La2InRhO6 (P21/c) by r2SCAN => ν of the strongest IR band 401 cm^-1, band strength A of the most intense IR absorption 1101 km/mol, total integrated IR intensity 8056 km/mol, ω$_{LO}$,max 627 cm^-1
O$_6$SnV$_2$ (C2/m) by r²SCAN+U and HSE06 => ν of the strongest IR band 603 cm^-1, band strength A of the most intense IR absorption 4006 km/mol, total integrated IR intensity 15114 km/mol, ω$_{LO}$,max 933 cm^-1